Calculations on a Zr atom (bonded to 4 N, and to 2 O of the surface) of intact adsorbed Zr(NEtMe)4 on clean monoclinic ZrO2(-111) surface (coverage 0.75 per nm²) with r2SCAN on r2SCAN+rVV10 geometries yield an atoms-in-molecules (AIM) charge on Zr in the ground state of 2.48 e, an atoms-in-molecules (AIM) charge on Zr with the core vacancy present and its charge counted of 2.42 e and a change in adsorbate Bader electron population from the ground state to the core-hole state (overestimates electron transfer) of 0.29.